Simulation summary

We ran DFT-r2SCAN on Ag4Pd3 (space group C2/m) and found that its ratio of absorption cross-section to particle volume for a small sphere suspended in water at wavelengths of 400 to 700 nm is 22 μm²/μm³ and its ratio of absorption cross-section to particle volume for a small sphere suspended in water at wavelengths of 700 to 1350 nm is 5.6 μm²/μm³.

When ReHfSi2 (space group Pbam) is calculated with DFT-r2SCAN, the Bader volume averaged over Hf sites is 13.1 Å3, the Bader volume averaged over Re sites is 18.5 Å3 and the Bader volume averaged over Si sites is 15.0 Å3.